Computed values

- Ta2VSi2 (P4/mbm): PBEsol intrinsic resistivity at 300 K 52.1 μΩ cm
- Fe2Pd3Ni (C2/m): PBEsol lowest optical-branch frequency at the BZ center (negative for an imaginary mode) 108.6 cm^-1